Calculated properties

gas-phase negative ion formation via e⁻ + GeOBr → GeBr⁻ + O was studied in r²SCAN-D4//ωB97X-D3(BJ) (remark: not checked against measurements), where its thermochemical threshold at 0 K equals 2.85 eV.

the gas-phase dissociative ionization e⁻ + Mg(vinyl)2 → Mg(vinyl) + C2H3⁺ + 2 e⁻ was studied in r²SCAN-D4//ωB97X-D3(BJ) (remark: not checked against measurements), where its thermochemical threshold at 0 K equals 11.52 eV.